{"compound": "As2Cd3InP", "space_group": "P-6m2", "method": "PET-OMat-S (machine-learned potential)", "remark": "without LO-TO splitting", "highest zone-center phonon [cm-1]": 302}
{"compound": "Ti2Pt3Se10", "space_group": "P-3m1", "method": "DFT-PBE", "remark": "doubtful", "density of states within about 0.4 eV of the Fermi level [states/eV per atom]": 0.297}